| compound | symmetry | system | functional | remark | result |
|---|---|---|---|---|---|
| HfF4(100) | - | ligand transfer F* + Ti(NMe2)4 → NMe2* + TiF(NMe2)3, which hands NMe2 to a top Hf atom (originally bonded to 6 F), 1.52 nm² cell | RPBE//r2SCAN+rVV10 | r2SCAN+rVV10 missed its lab check on barriers; a higher saddle may lie on the way; a lower path may exist; a more strongly bound state lies off this path | overall activation barrier including product desorption (maximum energy increase from any state to a subsequent one) 0.56 eV |
| free-standing ZrO2 slab (parent phase: antipolar orthorhombic Pbca, orientation: (001), cation layers: 6) | - | indexed on a 10.1 × 5.3 × 5.1 Å cell, at -3% biaxial strain, bare | PBEsol on r2SCAN+rVV10 geometries | not checked against measurements; it may have no barrier to the lower form; only metastable | E_surf (mean of both faces, relative to the equally strained crystal) 1.7 J/m²; energy difference ΔE relative to the undeformed monoclinic (P21/c) bulk crystal 551.4 meV per cation; absolute electrostatic potential energy difference between the vacuum regions on either side of the slab 0.00 eV |
| Mo2N (fcc metal with ordered N in half of its octahedral holes)(001) / fcc Rh(111) junction | - | listed from the bottom up, matched at 5:15 surface cells, strained by up to 1.9%, each crystal's close-packed rows turned from the last one's by 4° | PBEsol | the same calculation in r2SCAN missed its lab check; an idealized interface | interfacial work of adhesion between the Mo2N underlayer and the Rh overlayer 3.74 J/m² |
| T-phase (P4mm) PbTiO3 (001) layer between two grounded Al (001) contacts | - | 16 cation planes thick, ending in TiO2 below and PbO above, fcc Al strained to fit the film, abrupt single-domain model, polarized toward the top interface | TASK on r2SCAN+rVV10 geometries | not checked against measurements; carriers spilled into the film in r2SCAN+rVV10, so barriers and fields reflect a pinned band edge, not the interface | E⊥ in the film (normal to the film plane, negative if opposing P) 1.9 MV/cm |
| reaction Ti(N(CH3)2)2Cl2* → Ti(N(CH3)2)2Cl* + Cl* on Si-terminated C54-TiSi2(111) precovered with 8.8 Cl per nm² | - | 1.36 nm² cell | harmonic transition-state theory on r2SCAN+rVV10//rev-vdW-DF2 | the same calculation in rev-vdW-DF2 missed its lab check on clean surfaces' barriers; the surface itself rearranges; the layer rearranges into a lower form than its reference; the barrier may be too high, as the path starts above the reactants' lowest state; the saddle has no imaginary mode on a rigid slab; counts from the reactant's rearranged layer; the top may be too high, as its layer is in a higher form than the reactant's; the search may have missed a lower arrangement of the layer; may include a further rebuilding of the surface; may be too fast, as any rise to the separated fragments isn't counted | base-10 logarithm of the forward reaction rate constant in s⁻¹ at 200 °C -12.1; base-10 logarithm of the forward reaction rate constant in s⁻¹ at 300 °C -8.1; base-10 logarithm of the forward reaction rate constant in s⁻¹ at 400 °C -5.3 |
| hexagonal cadmium sulfide | No. 186 | wurtzite structure, in tension along [0001], other stresses relaxed | r2SCAN | on a coarse k-mesh that may miss the band edges | bandgap at the r2SCAN peak stress 0.77 eV |
| gaseous TiBr | - | name: titanium monobromide | G0W0@ωB97X-D3(BJ)//ωB97X-D3(BJ) | not checked against measurements | ionization energy of occupied level 1, counted from the highest, degenerate levels grouped 7.0 eV; ionization energy of occupied level 2, counted from the highest, degenerate levels grouped 8.0 eV; ionization energy of occupied level 3, counted from the highest, degenerate levels grouped 10.0 eV; ionization energy of occupied level 4, counted from the highest, degenerate levels grouped 10.2 eV; ionization energy of occupied level 5, counted from the highest, degenerate levels grouped 10.9 eV; ionization energy of occupied level 6, counted from the highest, degenerate levels grouped 22.5 eV |
| amorphous phase of In-Ga-Zn-O with 3:1:1 cation stoichiometry | - | Zn atom (with a share of the trapped electrons; neighbours O at 1.98, 2.02 and 2.06 Å; nearest metal In at 2.55 Å; 1.66 Å from the defect) at an O vacancy holding one H (charge -1; as H on metal; the missing O was bonded to 2 In and 2 Zn; nearest metals Zn at 1.7 Å, In at 1.9 Å, Zn at 2.2 Å, In at 2.4 Å and Zn at 3.3 Å) | r2SCAN ΔSCF | not checked against measurements; a learned potential made the glass; it may ionize in a larger cell; metals trap two of the electrons, and in HSE06 such forms are almost never as stable as charge +1; without the cell's charged background, about 0.2 eV higher per unit of positive charge | Zn 2p BE shift vs. mean Zn BE of the defect-free film -0.09 eV |
| GeF3-NH2 + H2O2 reaction (aq, Ge–N cleavage, O–O retained, cluster model of oxidized Ge nitride surface) | - | 3 further explicit waters, etchant at 1 mol/L, associative path | r2SCAN-D4/SMD//B3LYP-D4 | this method missed its lab check; in ωB97M-V/SMD it lies below a neighboring minimum, so is no barrier from that side | ΔG(separated reactants → H-transfer TS3) at 25 °C -22.5 kJ/mol |
| a free-standing (0001) film of 4 cation layers cut from hexagonal (P-3m1) La2O3 | - | indexed on a 3.9 × 3.9 × 6.1 Å cell, 2×2 cell, with 3 × (O replaced by NH) on each face per 53 Å² cell | r2SCAN+rVV10 | not checked against measurements | effective co-ordination number of cation layer 1, counting inwards from each face and averaging the two 4.8; effective co-ordination number of cation layer 2, counting inwards from each face and averaging the two 5.9 |
| C substituting for Si at the coincidence interface of Si-terminated NiSi2(111) with O-terminated α-quartz SiO2(0001) | - | one solute atom per 0.88 nm², matched at 7:4 surface cells, rotated by 19.1°, SiO2 strained by 2.4% and 2.4% | r2SCAN | this method missed its lab check; an idealized interface, with no sites tried inside the SiO2; the partner has distorted; may depend strongly on the coverage; the conductor would break within itself first; the bare oxygen-rich face may have a lower form | ΔW_sep per solute atom (Rice-Wang), solute on the NiSi2 fracture surface, negative for embrittlement -0.44 eV; change in work of separation per unit area, solute on the NiSi2 fracture surface -0.08 J/m² |
| clean platinum (111) surface | - | ordered monolayer of the sulfonic acid C4H10O3S (R-SO3H → RSO3* + ½ H2, R = butyl), 5 molecules per nm², 1 per cell | r2SCAN+rVV10 on rev-vdW-DF2 geometries | this kind of calculation missed its lab check; such changes were mostly too negative; includes a rearrangement of the surface | work function change upon coating -2.43 eV |